{"compound": "monoclinic ordered In0.125Al0.875N", "space_group": "#8", "system": "nickel on the indium site (Ni(In))", "method": "r2SCAN with HSE06 band edges", "0–0 transition energy for hole capture starting from charge state -1 [eV]": 2.73, "reorganisation energy λ for hole capture by a centre of charge -1 [eV]": 0.53, "average phonon energy for hole capture in charge state -1 [meV]": 78, "lower-bound Huang-Rhys factor for capture of a hole by the defect with charge -1": 6.8, "classical hole capture barrier from the configuration coordinate diagram (initial charge -1) [eV]": 2.30, "PL band maximum ħω_max for radiative capture of a VBM hole in charge state -1 [eV]": 2.20}
{"compound": "orthorhombic dicalcium stannate", "space_group": "#74", "system": "calcium vacancy defect (Vac(Ca)), reduced coordinates (0, 0.25, 0.61), position 4e", "method": "r2SCAN with HSE06 band edges", "no-phonon line energy for electron trapping by the defect in charge state -1 [eV]": 1.63, "dFC (electron capture, initial charge state -1) [eV]": 1.08, "average phonon energy for electron capture in charge state -1 [meV]": 54, "Huang–Rhys factor (lower bound) for electron capture in the -1 charge state": 19.8, "classical ΔEb for nonradiative electron capture at charge -1 [eV]": 0.07}
{"compound": "monoclinic AlICl6", "space_group": "#4", "system": "oxygen on the chlorine site (O(Cl)), site 2a: 0.19 0.81 0.95", "method": "r2SCAN+rVV10 with HSE06 band edges", "no-phonon line energy for electron trapping by the defect in charge state 0 [eV]": 1.28, "dFC (electron capture, initial charge state 0) [eV]": 0.84, "average phonon energy for electron capture in charge state 0 [meV]": 47, "classical ΔEb for nonradiative electron capture at charge 0 [eV]": 0.06}
{"compound": "La2MgTiO6", "space_group": "P21/c", "system": "F on O's site, site 4e at 0.33 0.22 0.04", "method": "r2SCAN with HSE06 band edges", "remark": "further charges may be stable", "0–0 transition energy for hole capture starting from charge state 0 [eV]": 4.10, "reorganisation energy λ for hole capture by a centre of charge 0 [eV]": 0.97, "average phonon energy for hole capture in charge state 0 [meV]": 69, "lower-bound Huang-Rhys factor for capture of a hole by the defect with charge 0": 13.9, "classical hole capture barrier from the configuration coordinate diagram (initial charge 0) [eV]": 2.54, "PL band maximum ħω_max for radiative capture of a VBM hole in charge state 0 [eV]": 3.14}
{"compound": "tetragonal yttrium molybdate", "space_group": "#113", "system": "carbon on the oxygen site (C(O)), reduced coordinates (0.37, 0.87, 0.69), position 4e", "method": "r2SCAN with HSE06 band edges", "remark": "further charges may be stable", "0–0 transition energy for hole capture starting from charge state +1 [eV]": 2.74, "reorganisation energy λ for hole capture by a centre of charge +1 [eV]": 1.63, "average phonon energy for hole capture in charge state +1 [meV]": 61, "classical hole capture barrier from the configuration coordinate diagram (initial charge +1) [eV]": 0.19, "PL band maximum ħω_max for radiative capture of a VBM hole in charge state +1 [eV]": 1.11, "photoluminescence linewidth at 300 K for recombination of a valence-band hole with the defect in charge state +1 [eV]": 0.82}
{"compound": "ferroelectric lithium metatantalate", "system": "chlorine on the oxygen site (Cl(O))", "method": "r2SCAN with HSE06 band edges", "remark": "further charges may be stable", "0–0 transition energy for hole capture starting from charge state 0 [eV]": 4.84, "reorganisation energy λ for hole capture by a centre of charge 0 [eV]": 0.87, "average phonon energy for hole capture in charge state 0 [meV]": 86, "lower-bound Huang-Rhys factor for capture of a hole by the defect with charge 0": 10.2, "classical hole capture barrier from the configuration coordinate diagram (initial charge 0) [eV]": 4.53, "PL band maximum ħω_max for radiative capture of a VBM hole in charge state 0 [eV]": 3.97}
{"compound": "orthorhombic Mg2CdSeS2", "space_group": "#36", "system": "sulfur vacancy defect (Vac(S))", "method": "r2SCAN+rVV10 with HSE06 band edges", "remark": "further charges may be stable", "0–0 transition energy for hole capture starting from charge state +1 [eV]": 1.86, "reorganisation energy λ for hole capture by a centre of charge +1 [eV]": 1.18, "average phonon energy for hole capture in charge state +1 [meV]": 18, "lower-bound Huang-Rhys factor for capture of a hole by the defect with charge +1": 64.3, "classical hole capture barrier from the configuration coordinate diagram (initial charge +1) [eV]": 0.10, "PL band maximum ħω_max for radiative capture of a VBM hole in charge state +1 [eV]": 0.69}
{"compound": "triclinic Y3CuO6", "space_group": "#2", "system": "magnesium on the yttrium site (Mg(Y)), 2i site at (0.39, 0.47, 0.73)", "method": "r2SCAN with HSE06 band edges", "remark": "further charges may be stable", "no-phonon line energy for electron trapping by the defect in charge state 0 [eV]": 1.18, "dFC (electron capture, initial charge state 0) [eV]": 0.99, "average phonon energy for electron capture in charge state 0 [meV]": 45, "Huang–Rhys factor (lower bound) for electron capture in the 0 charge state": 21.8, "classical ΔEb for nonradiative electron capture at charge 0 [eV]": 0.01}
{"compound": "cubic ordered Mg0.25Hg0.75S", "space_group": "#215", "system": "sulfur antisite on the mercury site (S(Hg))", "method": "r2SCAN+rVV10 with HSE06 band edges", "0–0 transition energy for hole capture starting from charge state 0 [eV]": 0.70, "reorganisation energy λ for hole capture by a centre of charge 0 [eV]": 0.49, "average phonon energy for hole capture in charge state 0 [meV]": 18, "lower-bound Huang-Rhys factor for capture of a hole by the defect with charge 0": 26.6, "classical hole capture barrier from the configuration coordinate diagram (initial charge 0) [eV]": 0.02}
{"compound": "orthorhombic Cu2CdGeTe2Se2", "space_group": "#42", "system": "antimony on the germanium site (Sb(Ge))", "method": "r2SCAN+rVV10 with HSE06 band edges", "0–0 transition energy for hole capture starting from charge state 0 [eV]": 0.45, "reorganisation energy λ for hole capture by a centre of charge 0 [eV]": 0.15, "average phonon energy for hole capture in charge state 0 [meV]": 15, "lower-bound Huang-Rhys factor for capture of a hole by the defect with charge 0": 10.3, "classical hole capture barrier from the configuration coordinate diagram (initial charge 0) [eV]": 0.15, "PL band maximum ħω_max for radiative capture of a VBM hole in charge state 0 [eV]": 0.30}
{"compound": "scheelite-type BaWO4", "space_group": "I41/a", "system": "Ta on W's site", "method": "r2SCAN with HSE06 band edges", "remark": "further charges may be stable", "no-phonon line energy for electron trapping by the defect in charge state 0 [eV]": 4.45, "dFC (electron capture, initial charge state 0) [eV]": 0.99, "average phonon energy for electron capture in charge state 0 [meV]": 53, "Huang–Rhys factor (lower bound) for electron capture in the 0 charge state": 18.6, "classical ΔEb for nonradiative electron capture at charge 0 [eV]": 3.02, "free-to-bound emission peak (radiative electron capture, initial q = 0) [eV]": 3.46}
{"compound": "orthorhombic Ba3AlF9", "space_group": "#62", "system": "interstitial fluorine (F(i))", "method": "r2SCAN with HSE06 band edges", "no-phonon line energy for electron trapping by the defect in charge state 0 [eV]": 6.72, "dFC (electron capture, initial charge state 0) [eV]": 2.64, "free-to-bound emission peak (radiative electron capture, initial q = 0) [eV]": 4.08, "spectral width of the emission at T = 300 K (e⁻ capture, initial q = 0) [eV]": 0.99}
{"compound": "YSeF", "space_group": "P21/m", "system": "Se vacancy, site 2e at 0.16 0.25 0.99", "method": "r2SCAN with HSE06 band edges", "remark": "further charges may be stable", "0–0 transition energy for hole capture starting from charge state +1 [eV]": 2.21, "reorganisation energy λ for hole capture by a centre of charge +1 [eV]": 0.78, "average phonon energy for hole capture in charge state +1 [meV]": 25, "lower-bound Huang-Rhys factor for capture of a hole by the defect with charge +1": 30.9, "classical hole capture barrier from the configuration coordinate diagram (initial charge +1) [eV]": 0.67, "PL band maximum ħω_max for radiative capture of a VBM hole in charge state +1 [eV]": 1.44}
{"compound": "ZnInAlO4", "space_group": "Cmcm", "system": "Mg on Al's site", "method": "r2SCAN with HSE06 band edges", "remark": "further charges may be stable", "no-phonon line energy for electron trapping by the defect in charge state 0 [eV]": 1.94, "dFC (electron capture, initial charge state 0) [eV]": 1.03, "average phonon energy for electron capture in charge state 0 [meV]": 51, "Huang–Rhys factor (lower bound) for electron capture in the 0 charge state": 20.0, "classical ΔEb for nonradiative electron capture at charge 0 [eV]": 0.20, "free-to-bound emission peak (radiative electron capture, initial q = 0) [eV]": 0.92}
{"compound": "triclinic Bi3TaO7", "space_group": "#2", "system": "oxygen vacancy defect (Vac(O)), 2i site at (0.47, 0.38, 0.69)", "method": "r2SCAN with HSE06 band edges", "0–0 transition energy for hole capture starting from charge state 0 [eV]": 2.05, "reorganisation energy λ for hole capture by a centre of charge 0 [eV]": 1.29, "average phonon energy for hole capture in charge state 0 [meV]": 24, "lower-bound Huang-Rhys factor for capture of a hole by the defect with charge 0": 52.7, "classical hole capture barrier from the configuration coordinate diagram (initial charge 0) [eV]": 0.11, "PL band maximum ħω_max for radiative capture of a VBM hole in charge state 0 [eV]": 0.76}
{"compound": "Ba3SiO5", "space_group": "I4/mcm", "system": "O vacancy, site 4c at 0 0 0", "method": "r2SCAN with HSE06 band edges", "remark": "further charges may be stable", "0–0 transition energy for hole capture starting from charge state +1 [eV]": 2.52, "reorganisation energy λ for hole capture by a centre of charge +1 [eV]": 0.77, "average phonon energy for hole capture in charge state +1 [meV]": 43, "lower-bound Huang-Rhys factor for capture of a hole by the defect with charge +1": 18.1, "classical hole capture barrier from the configuration coordinate diagram (initial charge +1) [eV]": 0.99, "PL band maximum ħω_max for radiative capture of a VBM hole in charge state +1 [eV]": 1.74}
{"compound": "Mg2GaSbN4", "space_group": "Pmn21", "system": "Si on Sb's site", "method": "r2SCAN with HSE06 band edges", "remark": "further charges may be stable", "no-phonon line energy for electron trapping by the defect in charge state 0 [eV]": 1.49, "dFC (electron capture, initial charge state 0) [eV]": 0.54, "average phonon energy for electron capture in charge state 0 [meV]": 68, "Huang–Rhys factor (lower bound) for electron capture in the 0 charge state": 8.0, "classical ΔEb for nonradiative electron capture at charge 0 [eV]": 0.42, "free-to-bound emission peak (radiative electron capture, initial q = 0) [eV]": 0.95}
{"compound": "Cs2Ac2ZrSe6", "space_group": "C2/m", "system": "Ac on Cs's site", "method": "r2SCAN+rVV10 with HSE06 band edges", "remark": "further charges may be stable", "0–0 transition energy for hole capture starting from charge state +1 [eV]": 2.09, "reorganisation energy λ for hole capture by a centre of charge +1 [eV]": 0.45, "average phonon energy for hole capture in charge state +1 [meV]": 18, "lower-bound Huang-Rhys factor for capture of a hole by the defect with charge +1": 24.4, "classical hole capture barrier from the configuration coordinate diagram (initial charge +1) [eV]": 1.51, "PL band maximum ħω_max for radiative capture of a VBM hole in charge state +1 [eV]": 1.64}
{"compound": "orthorhombic Zn7P10", "space_group": "#43", "system": "oxygen on the phosphorus site (O(P)), 16b position, fractional coordinates 0.08, 0.25, 0.21", "method": "r2SCAN with HSE06 band edges", "0–0 transition energy for hole capture starting from charge state -1 [eV]": 1.24, "reorganisation energy λ for hole capture by a centre of charge -1 [eV]": 0.43, "average phonon energy for hole capture in charge state -1 [meV]": 25, "lower-bound Huang-Rhys factor for capture of a hole by the defect with charge -1": 17.0, "classical hole capture barrier from the configuration coordinate diagram (initial charge -1) [eV]": 0.38, "PL band maximum ħω_max for radiative capture of a VBM hole in charge state -1 [eV]": 0.81}
{"compound": "sinoite (disilicon dinitride oxide)", "system": "silicon antisite on the nitrogen site (Si(N))", "method": "DFT-HSE06", "remark": "further charges may be stable", "no-phonon line energy for electron trapping by the defect in charge state 0 [eV]": 3.53, "dFC (electron capture, initial charge state 0) [eV]": 1.00, "average phonon energy for electron capture in charge state 0 [meV]": 74, "Huang–Rhys factor (lower bound) for electron capture in the 0 charge state": 13.5, "classical ΔEb for nonradiative electron capture at charge 0 [eV]": 1.61, "free-to-bound emission peak (radiative electron capture, initial q = 0) [eV]": 2.53}
{"compound": "cristobalite-type BAsO4", "space_group": "I-4", "system": "Be on B's site", "method": "r2SCAN with HSE06 band edges", "remark": "further charges may be stable", "no-phonon line energy for electron trapping by the defect in charge state 0 [eV]": 5.22, "dFC (electron capture, initial charge state 0) [eV]": 1.31, "average phonon energy for electron capture in charge state 0 [meV]": 83, "Huang–Rhys factor (lower bound) for electron capture in the 0 charge state": 15.8, "classical ΔEb for nonradiative electron capture at charge 0 [eV]": 2.91, "free-to-bound emission peak (radiative electron capture, initial q = 0) [eV]": 3.91}
{"compound": "monoclinic Mg2ZnTe3", "space_group": "#9", "system": "iron on the magnesium site (Fe(Mg)), site 4a: 0 0.08 0", "method": "r2SCAN+rVV10 with HSE06 band edges", "remark": "further charges may be stable", "0–0 transition energy for hole capture starting from charge state -1 [eV]": 2.16, "reorganisation energy λ for hole capture by a centre of charge -1 [eV]": 0.15, "PL band maximum ħω_max for radiative capture of a VBM hole in charge state -1 [eV]": 2.01, "photoluminescence linewidth at 300 K for recombination of a valence-band hole with the defect in charge state -1 [eV]": 0.21}
{"compound": "triclinic C9H10N4S2", "space_group": "#2", "system": "carbon vacancy defect (Vac(C)), 2i site at (0.09, 0.72, 0.44)", "method": "r2SCAN+rVV10 with HSE06 band edges", "0–0 transition energy for hole capture starting from charge state -1 [eV]": 2.77, "reorganisation energy λ for hole capture by a centre of charge -1 [eV]": 0.68, "average phonon energy for hole capture in charge state -1 [meV]": 148, "classical hole capture barrier from the configuration coordinate diagram (initial charge -1) [eV]": 1.63, "PL band maximum ħω_max for radiative capture of a VBM hole in charge state -1 [eV]": 2.10, "photoluminescence linewidth at 300 K for recombination of a valence-band hole with the defect in charge state -1 [eV]": 0.75}
{"compound": "cubic Rb2PdF6", "space_group": "#225", "system": "hydrogen at an interstitial site (H(i))", "method": "r2SCAN with HSE06 band edges", "0–0 transition energy for hole capture starting from charge state 0 [eV]": 2.37, "reorganisation energy λ for hole capture by a centre of charge 0 [eV]": 1.31, "PL band maximum ħω_max for radiative capture of a VBM hole in charge state 0 [eV]": 1.07, "photoluminescence linewidth at 300 K for recombination of a valence-band hole with the defect in charge state 0 [eV]": 0.65}